DFT results

hexagonal CrAs [No. 194]
functional: r2SCAN+rVV10
mass per unit volume: 6.38 g/cm³
energy relative to competing phases: -106 meV per atom
cohesive energy per atom: 3.82 eV/atom
electronic density of states at the Fermi level N(EF): 0.32 per eV per atom
measured: CrAs (B31 (MnP type), Pnma): density = 6.81 g/cm³

RuMo2Te4 [P-1]
functional: the study of doping limits (r2SCAN+rVV10, against HSE06's band edges)
p-type dopability limit above the valence band edge: -0.65 eV
CBM energy minus n-type Fermi-level pinning energy: -0.06 eV

CaLa2Te4 [R-3m]
functional: r2SCAN+rVV10
shear modulus μ: 13 GPa
elastic modulus: 34 GPa

triclinic Li3Cu(SO4)2·2H2O [No. 1]
functional: r2SCAN meta-GGA
volume per atom: 10.5 Å³/atom

orthorhombic CoPa [No. 63]
functional: r2SCAN+rVV10
magnetization M: 0.00 Bohr magnetons per atom

CaCu15ZnGa15Te32 [P1]
functional: r2SCAN meta-GGA
volume per atom: 27.8 Å³/atom

monoclinic CdPtO4H2 [No. 14]
functional: r2SCAN+rVV10
mass per unit volume: 8.21 g/cm³
energy relative to competing phases: 2 meV per atom
cohesive energy per atom: 3.95 eV/atom

orthorhombic Nb8BaO14 [No. 55]
functional: HSE06 hybrid DFT
volume per atom: 12.3 Å³/atom

rhombohedral CrTlS2 [No. 166]
functional: r2SCAN+rVV10
shear modulus μ: 35 GPa
elastic modulus: 90 GPa

monoclinic SnHf2BaS6 [No. 11]
functional: r2SCAN+rVV10
mass per unit volume: 5.69 g/cm³
energy relative to competing phases: 32 meV per atom
cohesive energy per atom: 5.45 eV/atom

triclinic Nb6In5NiO24 [No. 2]
functional: r2SCAN meta-GGA
formation energy: -2.42 eV/atom

monoclinic Ga6Ag5O12 [No. 11]
functional: r2SCAN meta-GGA
volume per atom: 12.3 Å³/atom

monoclinic Zn7Mg3F20 [No. 10]
functional: r2SCAN meta-GGA
shear modulus μ: 42 GPa
elastic modulus: 112 GPa

LiBa2AlO4 [Cmc21]
functional: r2SCAN meta-GGA
volume per atom: 15.0 Å³/atom

MgRh4ZnTe2 [P4mm]
functional: r2SCAN meta-GGA
volume per atom: 19.9 Å³/atom

rhombohedral Zn8Zr2Sr2Na [No. 160]
functional: DFT (PBEsol)
formation energy: -0.23 eV/atom

monoclinic Sn2Mg6NaK2RbO12 [No. 12]
functional: r2SCAN+rVV10
magnetization M: 0.00 Bohr magnetons per atom

monoclinic Al9Ir2 [No. 14]
functional: r2SCAN, from the Fermi surface
direction-averaged plasma frequency: 3.05 eV

monoclinic Ga2SiO5 [No. 11]
functional: HSE06 hybrid DFT
volume per atom: 11.9 Å³/atom

hexagonal BiPtLi [No. 194]
functional: r2SCAN+rVV10
formation energy: -0.43 eV/atom

orthorhombic Ta6C5 [No. 65]
functional: r2SCAN meta-GGA
volume per atom: 11.9 Å³/atom

triclinic V7Nb7AlAsO32 [No. 1]
functional: r2SCAN+U
remark: the magnetic order is undecided
maximum local moment m_max: 1.46 μ_B
μ0M: 0.05 T
E(lowest non-FM order) − E(FM): -15 meV per magnetic atom

trigonal ThCeO4 [No. 164]
functional: r2SCAN+rVV10
volume per atom: 13.9 Å³/atom

hexagonal TaInS2 [No. 187]
functional: r2SCAN+rVV10, with faces that a learned potential relaxed and DFT didn't
formation energy of a 5 nm nanoparticle from MLIP-relaxed slabs (no DFT relaxation): -0.873 eV/atom